## product complex of the gas-phase oxygen transfer Ir(EtCp) + N2O → IrO(EtCp) + N2, S = 1
ωB97X-D3(BJ) results
sum of atomic spin populations over the first reactant: 1.01

## amorphous In-Ga-Zn oxide (In:Ga:Zn = 2:2:1), O atom (bonded to 1 In and 2 Zn at 1.87 to 2.02 Å), defect-free, quenched sample 1
HSE06 on r2SCAN geometries results
remark: such values missed their lab check; a learned potential made the glass
¹⁷O QCC (C_Q): 5.82 MHz

## orthorhombic-phase Hf0.5Zr0.5O2 layer contacted on both sides by W(001), with oxygen added at 6.0 atoms nm⁻², added O atom (bonded to 6 W at 1.96 to 2.52 Å; 3.0 Å into the electrode from the electrode's outer plane that the polarization points towards) at interstitial O (3.0 Å into the electrode from the electrode's outer plane that the polarization points towards) in a stack
r2SCAN ΔSCF results
remark: atoms' shifts narrowly missed their lab check; one small model of the interface; the stack has a lower, rebuilt form; the shift's zero is unsure by a few tenths of an eV; includes this model's interface dipole
core-level O 1s binding-energy shift (relative to the mean line 3 to 5.5 Å from the metal in the orthorhombic Hf0.5Zr0.5O2 without the defect): 1.68 eV

## Ta(NH)F(ads) → Ta(NH)(ads) + F(ads) on ε-TaN(10-11) (N termination)
r2SCAN+rVV10//rev-vdW-DF2 results
remark: this method puts whole depositions too far uphill
ΔE_r (each adsorbed species calculated separately): 0.39 eV